At the r²SCAN+U level, BaCoF4 (I4/mcm, no. 140) shows a Curie–Weiss temperature of 0.38 K.

According to r²SCAN+rVV10, BiInSe3 (Pnma, no. 62) has a Se 4p orbital occupancy per atom of 4.5 and a band center ε_4p − E_VBM of occupied Se states of -1.98 eV.

At the r²SCAN+rVV10 shifted to the HSE06 gap level, CsRuSe2 (C2/c) shows a long-wavelength refractive index of 2.97, a high-frequency dielectric constant of 8.81, a refractive index at a wavelength of 589 nm of 3.21, a long-wavelength refractive-index anisotropy of 0.827, a Δn at 589 nm of 1.222 and a lowest photon energy with direct absorption coefficient α_dir ≥ 1 μm⁻¹ of 1.25 eV.

At the r²SCAN level, AgCd2(PO4)2 (P-1) shows an E_hull of 3 meV per atom, a cohesion energy of 4.49 eV atom⁻¹ and a mass per unit volume of 5.00 g/cm^3.

According to r²SCAN+rVV10, C8H2ClIN2S2Se2 (Pc, no. 7) has an E_hull of 431 meV per atom, a cohesion energy of 4.72 eV atom⁻¹, a mass per unit volume of 2.86 g/cm^3 and a ΔHf (incl. SOC) of 0.291 eV atom⁻¹.

At the r²SCAN+U+rVV10 level, Rb2KMnCl6 (P2_1/c, no. 14) shows a Rb 4p orbital occupancy per atom of 6.0, a band center ε_4p − E_VBM of occupied Rb states of -9.10 eV, a K 3p orbital occupancy per atom of 6.0, a band center ε_3p − E_VBM of occupied K states of -11.92 eV, a Mn 3d orbital occupancy per atom of 5.0 and a band center ε_3d − E_VBM of occupied Mn states of -3.83 eV.

At the r²SCAN level, Pd8Cu2Ge (C2/m, no. 12) shows a maximum ρλ over the transport axes of 18.1 ×10⁻¹⁶ Ω m².

At the r²SCAN level, epsilon-iron carbide shows a main component Vzz of the EFG tensor at Fe of -3.53 ×10²¹ V/m², a η of the EFG at Fe of 0.95, a main component Vzz of the EFG tensor at C of 0.19 ×10²¹ V/m² and a η of the EFG at C of 0.00.

At the r²SCAN level, Ag4AsSe5 (I4, no. 79) shows a formation energy per atom of -0.08 eV atom⁻¹.

According to r²SCAN, GaAl (I4_1/amd, no. 141) has a Ga 4s projected DOS at the Fermi level (states/eV per Ga atom) of 0.12, a Ga 4p projected DOS at the Fermi level (states/eV per Ga atom) of 0.24 and an Al 3p projected DOS at the Fermi level (states/eV per Al atom) of 0.21.

According to r²SCAN+U, EuAgSb (P6_3/mmc, no. 194) has an average spin moment per Eu atom including induced moments of 6.99 μ_B.

At the r²SCAN+rVV10 level, C15H16N4O (P-1, no. 2) shows an effective electron mass along a direction 9° from [010] of 4.2 m0 and a me* (13° from a*) of 16 m0.